Computed values

Formula; Symmetry; Method; E_form [eV per atom]
BiSc2Te; R-3m; r2SCAN+rVV10; -1.09
PtTh2As2; P6_3/mmc; rev-vdW-DF2; -1.32
SnCu2Se2S; Cc; r²SCAN; -0.36
In2BaGe2; P-3m1; r²SCAN; -0.45
CoZrGe2; P4/nmm; r2SCAN+rVV10; -0.53
AlAu2Zr3; Fd-3m; r²SCAN; -0.52
CoCaF6; R-3; r2SCAN+U+rVV10; -2.70
InAuZr; F-43m; r²SCAN; -0.62
Ta4CN; P-3m1; r²SCAN; -0.81
CaSrSi; Pnma; r²SCAN; -0.55
InBiBa2O6; Fm-3m; r2SCAN+rVV10; -2.22
strontium yttrium tantalate; P2_1/c; HSE06; -3.29
MnScSi; P-62m; r²SCAN; -0.67
CrNa2F4; P2_1/c; r2SCAN+U; -2.87
Al2C3N6; R-3c; HSE06; -0.42
GaHo4Se3; Pm-3m; r2SCAN+rVV10; -1.78
Zr3NbC4; Cmmm; r²SCAN; -0.93
TaY4N5; I4; r²SCAN; -1.78
MnMg3Te4; P-3m1; r²SCAN; -0.88
PbBaTeO6; P312; r²SCAN; -1.65
C4N6; Cmce; r²SCAN; 0.71
Ni3Se4O10Cl2; C2/m; r2SCAN+U; -1.01
Ta8Cr3O24; P2/m; r2SCAN+U; -2.99
shandite-type In2Rh3S2; -; r2SCAN+rVV10; -0.62